DFT results

| formula | symmetry | system | method | remark | surface formation energy [J/m2] |
|---|---|---|---|---|---|
| Pd8GaTe2 | P-1 | (100) surface, 8.1 Å film | r²SCAN | doubtful: the cells may differ in a second way, such as a distortion that only some of them made, so their differences needn't come from the stated change | 1.0 |
| Al1 Ge1 N2 Ti4(112̄0) | #187 | 7.4 Å film | HSE06 | doubtful: it includes the strain energy of another functional's geometry | 2.2 |
| Mo1 O6 Rb1 Te1(112̄0) | #149 | 5.3 Å film | TM | doubtful: it includes the strain energy of another functional's geometry | 0.4 |
| TaRhP | Pnma | (001) surface, 3.6 Å film | PBEsol | - | 2.4 |
| Ga2 Mn2 Sn1(101̄0) | #164 | 3.8 Å film | PET-OMat-S (machine-learned potential) | - | 1.2 |
| Au1 Ir1 Ti1(100) | #12 | 8.7 Å film | PBEsol | - | 2.2 |
| SrAuAg | Pnma | (110) surface, 7.9 Å film | PET-OMat-S (machine-learned potential) | - | 0.6 |
| NaCuF3 | Pnma | (100) surface, 11.1 Å film | r²SCAN | - | 0.4 |
| Ag3InSn2 | Cmcm | (010) surface, 12.8 Å film | r²SCAN | - | 0.8 |
| antifluorite rubidium oxide(110) | #225 | 19.0 Å film | optB86b-vdW | doubtful: it includes the strain energy of another functional's geometry | 0.4 |
| Sc6Se5S | C2/m | (010) surface, 5.7 Å film | LDA | doubtful: it includes the strain energy of another functional's geometry | 1.1 |
| CaIrGaAl | R3m | (11-20) surface, 17.1 Å film | LDA | doubtful: it includes the strain energy of another functional's geometry | 1.4 |
| scandium monogermanide (ScGe) | #62 | (001) surface plane, 8.1 Å film | WC | doubtful: it includes the strain energy of another functional's geometry | 1.8 |
| B1 W3(010) | #63 | 4.6 Å film | r²SCAN | - | 3.3 |
| Ag1 Ba1 I3(001) | #12 | 10.2 Å film | MACE-MPA-0 (machine-learned potential) | - | 0.1 |
| Ag1 O8 P3(110) | #12 | 8.2 Å film | mBEEF | doubtful: it includes the strain energy of another functional's geometry | 0.0 |
| C1 Mn2 Sc1 Si2 Y1(010) | #8 | 5.5 Å film | PET-OMat-S (machine-learned potential) | - | 1.9 |
| Ag1 S1 Sb1(100) | #62 | 6.2 Å film | PET-MAD-S 1.6 (machine-learned potential) | - | 0.2 |
| ordered In₀.₅Ga₀.₅P₀.₅Sb₀.₅(112̄0) | #156 | 8.4 Å film | PBEsol | - | 0.3 |
| C1 Sb2 Ti4(001) | #139 | 7.0 Å film | r²SCAN | - | 0.7 |
| Cs1 Ga1 Hg2 Se4(001) | #23 | 13.7 Å film | r²SCAN | - | 0.1 |
| LaZrAs | P4/nmm | (001) surface, 8.2 Å film | PET-MAD-S 1.6 (machine-learned potential) | - | 0.7 |
| Au2 Ca1 Pd3(0001) | #166 | 14.0 Å film | PBEsol | - | 1.1 |
| Ca3PbH2 | Cmcm | (110) surface, 13.9 Å film | BEEF-vdW | doubtful: it includes the strain energy of another functional's geometry | 0.8 |
| Al2 Ni1 Pt1 Ti2(112̄0) | #187 | 6.5 Å film | r2SCAN+rVV10 | - | 2.3 |
| Co7 Ir1(112̄0) | #166 | 6.3 Å film | PBEsol | - | 2.8 |
| HfNbN2 | Pbcm | (100) surface, 12.2 Å film | HISS+SOC | doubtful: it includes the strain energy of another functional's geometry | 2.6 |
| ordered Ta₁.₅Nb₀.₅Mo(110) | #123 | 4.5 Å film | PET-OMat-S (machine-learned potential) | - | 2.4 |
| As1 Ca1 K1(100) | #129 | 5.1 Å film | r2SCAN+D3(BJ) | doubtful: it includes the strain energy of another functional's geometry | 0.5 |
| Mo2 Nb6 Ta1(100) | #12 | 4.9 Å film | SevenNet-0 (machine-learned potential) | - | 2.7 |
| dicalcium silicate (Ca₂SiO₄) | #15 | (001) surface plane, 8.9 Å film | HSE06 | - | 0.7 |
| Mo1 N7 Ti4 Zr2(100) | #12 | 9.6 Å film | HSE06 | doubtful: it includes the strain energy of another functional's geometry | 2.1 |